Formula & Space group & Case & Functional & Remark & Result \\
\hline
oxidation of the Si–H bond in the silicon cluster model Si(SiH$_3$)$_3$–H by aqueous HOCl & - & extra explicit H2O: 3, etchant: 1 mol/L, mechanism: one-step oxidation & LC-ωPBE-D3(BJ)/SMD//B3LYP-D4 & this method missed its lab check; only the oxidant's O transfer was searched, and its Cl transfer may be much faster & log10(k$_{Eyring}$/s⁻¹) per bond at 25 °C with 1 mol/L etchant -15.9 \\
Br loss from MoBr$_4$* to give MoBr$_3$* and Br* on the Si-terminated (110) facet of Mo$_3$Si already carrying 14.8 H adatoms per nm² & - & supercell area of 1.35 nm² & harmonic transition-state theory on r2SCAN+rVV10//rev-vdW-DF2 & the same calculation in rev-vdW-DF2 missed its lab check on clean surfaces' barriers; the layer rearranges into a higher form than its reference, and a lower one may exist; an adsorbed state may be short-lived; may be too fast, as any rise to the separated fragments isn't counted & log10 k$_f$(200 °C) in s⁻¹ 8.4; log10 k$_f$(300 °C) in s⁻¹ 9.1; log10 k$_f$(400 °C) in s⁻¹ 9.7 \\
SrZrO$_3$ perovskite with 2 Bi on Sr sites and 1 strontium vacancy per 8 f.u. & - & lowest-energy configuration found, zero stress, space group Pm, pseudocubic axes a ≤ b ≤ c, single-domain response at 0 K and constant strain & r2SCAN+rVV10 with PBEsol's Born charges and ε∞ & not checked against measurements; the cell is polar, so this may be a frozen ferroelectric's response & relative permittivity ε$_r$ in the a direction from the D–E chord between ±1 MV/cm 46.7; electric-field-induced polarisation in the a direction at 1 MV/cm 4.04 μC/cm²; ESD at 1 MV/cm along a 2.01 J/cm³ \\
gas-phase abstraction channel Ru(cymene)(tmm) + CH$_3$ → Ru(cyclo[C(CH(CH$_2$)(CH$_3$))CHCHC(CH$_3$)CHCH])(tmm) + CH$_4$ & - & cymene: p-cymene, tmm: trimethylenemethane & ωB97M-V//ωB97X-D3(BJ) & - & transmission coefficient κ (Eckart tunneling, highest TS, 100 °C) 13; transmission coefficient κ (Eckart tunneling, highest TS, 200 °C) 4.3; transmission coefficient κ (Eckart tunneling, highest TS, 300 °C) 2.6; transmission coefficient κ (Eckart tunneling, highest TS, 400 °C) 2 \\
GaN (gallium mononitride) & - & Sc$_{Ga}$–Li$_{Ga}$ center, charge 0, spin 1, about Cs symmetry, nucleus: Sc with 4 N at 2.02 to 2.11 Å, part of the defect, 4.61 Å from the atom with the most spin & HSE06 & transition-metal guests' couplings missed their lab check & A(⁴⁵Sc) principal value of smallest magnitude 0.34 MHz; middle-magnitude principal ⁴⁵Sc HFCC 0.36 MHz; largest-magnitude principal value of the ⁴⁵Sc hyperfine tensor 4.08 MHz; ⁴⁵Sc contact hyperfine coupling due to core spin polarization -0.43 MHz \\
GaAs (gallium monoarsenide) & F$\bar{4}$3m & As vacancy at the As-core Lomer dislocation, Burgers vector 1/2⟨110⟩, line along ⟨110⟩, glide plane (001), core structure: 5/7 ring, one defect per 16.0 Å of line & HSE06 on r2SCAN geometries & the same calculation in r2SCAN missed its lab check in Si; includes the potential of a charged line, which depends on the cell; the crystal between the cell's cores is strongly sheared & segregation energy to the dislocation with E$_F$ at VBM + 0.28 eV, sign chosen so that positive means attraction 1.39 eV; segregation energy to the dislocation with E$_F$ at VBM + 0.69 eV, sign chosen so that positive means attraction 1.72 eV \\
the reaction C2H5* → C2H4* + H* on Hf/N-terminated HfN(100) & - & - & rev-vdW-DF2 & this method missed its lab check & energy barrier for the surface reaction from the adsorbed initial state 1.11 eV \\
Si (elemental silicon) & - & vanadium interstitial paired with a substitutional gold dopant, charge 0, spin 1, about C3v symmetry, nucleus: Si with 4 Si at 2.33 to 2.36 Å, 4.79 Å from the atom with the most spin, mean of 3 alike & r2SCAN on HSE06 geometries & the isotropic part lacks core polarization & Si-29 contact hyperfine constant -15.4 MHz; anisotropic part b of the silicon-29 hyperfine interaction (where A∥ = a + 2b) -0.42 MHz \\
an N vacancy near the interface of SiO2 on the polar faces of Al0.25Ga0.75N & - & 0.7 Å into the Al0.25Ga0.75N from interface 2, the N face, (000-1), of Al0.25Ga0.75N against SiO2, total charge +2, reaction: H in the N vacancy → the vacancy + H on a nearby anion & HISS & one path at one site in one model; may include a change elsewhere in the stack; not checked against measurements & forward reaction barrier 1.69 eV \\
monoclinic gallia & - & Bi$_{Ga}$, 6-coordinate Ga site, mean Ga–O bond length 2.00 Å, spin-only moments 0 μB (charge +2) and 1 μB (charge +1) & DD-r2SCAN & from an extrapolated curve; such barriers missed their lab check, and real ones can be far lower & classical electron capture barrier at charge +2 from the configuration coordinate diagram 0.48 eV \\
Ga-vacancy defect near the interface of a pseudomorphically strained Al$_{0.5}$Ga$_{0.5}$N epilayer on GaN(0001) & - & Al$_{0.5}$Ga$_{0.5}$N side of interface 2, which is the N-polar (000$\bar{1}$) face of GaN, 3.5 Å in, 4 N nearest neighbours & HSE06 & one site in one model & total spin moment in charge state -1 2 μB; nearest N–N spacing across the vacancy for q = -1 3.46 angstrom; largest Hirshfeld atomic magnetic moment, on N, in charge state -1 0.72 μB \\
glassy TiSi$_2$O$_6$ & - & reaction Ti-O + NH3 → Ti-NH2 + H-O of one molecule with one Ti-O bond, at one 1.82 Å bond selected for a low transition-state energy, attacked Ti coordinated by 6 O, leaving O by 1 Si and 1 Ti, Ti–O–Si angle 140° & rev-vdW-DF2 on r2SCAN+rVV10 geometries & barely checked against measurements; a learned potential made the glass; other bonds change too; probably about 0.2 eV too low, to judge by coupled cluster on molecules; the search is unsure in glasses with a metal; includes the molecule's move from another atom, where it may react more easily; the attacked bond doesn't fully break & reaction barrier measured from the molecule's most stable state beside the bond 1.14 eV \\